Calculated properties

At the r2SCAN+D3(BJ) level, a substitutional Te impurity at the Bi site (5-fold site) in BiAt [C2/m] (on 1 of 12 sublattice sites) shows a unit-cell edge length a of 15.09 Å, a b-axis length of 4.442 Å, a length of lattice vector c of 10.73 Å, an avg. dopant–NN distance (5 neighbors) of 3.200 Å and a change in cell volume per atom of -0.976 %.

According to hybrid DFT (HSE06), a neutral Sb-on-Te antisite defect (site 2 of 3) in Sc₅SbTe₅ [P-1] (supercell size: 33 atoms, reference: pure elements) (remark: doubtful: it includes the strain energy of another functional's geometry) has an energy of formation of 0.54 eV.

According to DFT (PBEsol), WAl [Fd-3m] has a N(E) within ~0.2 eV of EF of 0.243 states/eV per atom and a ⟨vF⟩ of 4.343 10⁵ m/s.

At the PET-OMat-S (machine-learned potential) level, a neutral Sr self-interstitial in SrPtAl₂Si [I4mm] (supercell size: 25 atoms, reference: pure elements) shows an energy of formation of 4.84 eV.

According to DFT (PBEsol), MgSc₅Ir₄(110) surface [P4/mmm] (8.9 Å thick layer) has a surface formation energy of 1.71 J m-2.

According to DFT (r2SCAN), SrMgH₄(010) surface [Cmc2₁] (6.6 Å thick layer) has an ionization energy of 5.54 eV.

At the MACE-MPA-0 (machine-learned potential) level, BaRhPt₂Ga₄ [R-3m] shows a B0 of 79 GPa.

At the HSEsol level, ordered In₀.₂Al₀.₈As₀.₆Sb₀.₄(100) surface [C2] (18.8 Å thick layer) shows an electron affinity χ of 4.22 eV.

According to MACE-MPA-0 (machine-learned potential), a substitutional Ga impurity at the Si site in pyrochlore-type indium disilicate (on 1 of 8 sublattice sites) has a substitutional energy of 3.19 eV.

At the DFT (PBEsol) level, a neutral monovacancy in rhodium (Rh) [Fm-3m] (supercell size: 27 atoms, reference: pure elements) shows an energy of formation of 2.38 eV. In experiments on Rh (Fm-3m), the vacancy formation energy is 1.71 eV.

At the r2SCAN+SOC level, La₃Ag₄Sn₂Ge₂ [C2/m] (remark: doubtful: it includes the strain energy of another functional's geometry) shows a formation energy from the elements of -0.66 eV per atom.

At the DFT (r2SCAN) level, K₂VCl₃F [Immm] (remark: not the ground state) shows a highest spin magnetic moment among all atomic sites of 2.375 Bohr magnetons.